Simulation summary

formula  space group  theory  average electron effective mass [m0]
C11H6ClN4O3Re  No. 2  r2SCAN+rVV10  4.60
UCaLiS4  No. 74  r2SCAN+rVV10  31.00
MgHSe  No. 12  r2SCAN+rVV10  0.34
Rb2Tl3Br5  C2/m  r2SCAN+rVV10  1.10